Simulation summary

| Compound | System | Theory | Remark | (+1/-1) CTL below the CBM [eV] |
|---|---|---|---|---|
| single F-for-O substitution in a low-density model of amorphous InGaZnO₄ at 5.24 g/cm³ | 3-fold O site, pre-defect distances 1.81/1.86 Å to Ga and 2.00 Å to Zn | HISS | a learned potential made the glass; not checked against measurements; one site in one model | -0.32 |